Calculated properties

[PBEsol+DMFT] Hf2MnRh intermetallic in Fm-3m: theoretical band gap = 0.00 eV